{"formula": "ZnSrSi", "sg": "P63/mmc", "xc": "phonons alone in PBEsol, at 300 K", "mean free path of electrons at 300 K [nm]": 9.3}
{"formula": "AlRu2Si", "sg": "Fm-3m", "xc": "phonons alone in PBEsol, at 300 K", "mean free path of electrons at 300 K [nm]": 15.5}
{"formula": "AuTi2N", "sg": "P63/mmc", "xc": "phonons alone in PBEsol, at 300 K", "mean free path of electrons at 300 K [nm]": 10.9}
{"formula": "Bi2Ti2CsN", "sg": "P4/mmm", "xc": "phonons alone in PBEsol, at 300 K", "mean free path of electrons at 300 K [nm]": 3.1}
{"formula": "Rh2YbSi2", "sg": "I4/mmm", "xc": "phonons alone in PBEsol, at 300 K", "mean free path of electrons at 300 K [nm]": 16.3}
{"formula": "Al2GaNb", "sg": "I4/mmm", "xc": "phonons alone in PBEsol, at 300 K", "mean free path of electrons at 300 K [nm]": 47.4}
{"formula": "Hf3NaP4", "sg": "R-3m", "xc": "phonons alone in PBEsol, at 300 K", "mean free path of electrons at 300 K [nm]": 4.7}
{"formula": "Al2Cu2YLi", "sg": "Cmmm", "xc": "phonons alone in PBEsol, at 300 K", "mean free path of electrons at 300 K [nm]": 7.9}
{"formula": "Al2YC2", "sg": "P-3m1", "xc": "phonons alone in PBEsol, at 300 K", "mean free path of electrons at 300 K [nm]": 13.5}
{"formula": "Cd2PtPd", "sg": "P4/mmm", "xc": "phonons alone in PBEsol, at 300 K", "mean free path of electrons at 300 K [nm]": 36.5}
{"formula": "TaPbSe2", "sg": "P-6m2", "xc": "phonons alone in PBEsol, at 300 K", "mean free path of electrons at 300 K [nm]": 7.8}
{"formula": "TlLi6Po", "sg": "R-3m", "xc": "phonons alone in PBEsol, at 300 K", "mean free path of electrons at 300 K [nm]": 7.1}
{"formula": "CoSn-type InNi", "xc": "phonons alone in PBEsol, at 300 K", "mean free path of electrons at 300 K [nm]": 16.7}
{"formula": "LuSbTe", "sg": "P4/nmm", "xc": "phonons alone in PBEsol, at 300 K", "mean free path of electrons at 300 K [nm]": 15.6}
{"formula": "Cu2YSi2", "sg": "I4/mmm", "xc": "phonons alone in PBEsol, at 300 K", "mean free path of electrons at 300 K [nm]": 17.8}
{"formula": "ThLiSb", "sg": "I4/mmm", "xc": "phonons alone in PBEsol, at 300 K", "mean free path of electrons at 300 K [nm]": 7.2}
{"formula": "InY3O", "sg": "Pm-3m", "xc": "phonons alone in PBEsol, at 300 K", "mean free path of electrons at 300 K [nm]": 7.0}
{"formula": "AlPt5P", "sg": "P4/mmm", "xc": "phonons alone in PBEsol, at 300 K", "mean free path of electrons at 300 K [nm]": 22.6}
{"formula": "Au2BaH", "sg": "P-6m2", "xc": "phonons alone in PBEsol, at 300 K", "mean free path of electrons at 300 K [nm]": 15.4}
{"formula": "Pt2MgNa", "sg": "P4/mmm", "xc": "phonons alone in PBEsol, at 300 K", "mean free path of electrons at 300 K [nm]": 31.3}
{"formula": "AgPt", "sg": "P63/mmc", "xc": "phonons alone in PBEsol, at 300 K", "mean free path of electrons at 300 K [nm]": 23.7}
{"formula": "PdLi2Ge2", "sg": "I41/amd", "xc": "phonons alone in PBEsol, at 300 K", "mean free path of electrons at 300 K [nm]": 8.1}
{"formula": "CoRhAl2", "sg": "Fm-3m", "xc": "phonons alone in PBEsol, at 300 K", "mean free path of electrons at 300 K [nm]": 54.8}
{"formula": "C15 Mo2Zr", "sg": "Fd-3m", "xc": "phonons alone in r2SCAN, at 300 K", "mean free path of electrons at 300 K [nm]": 10.0}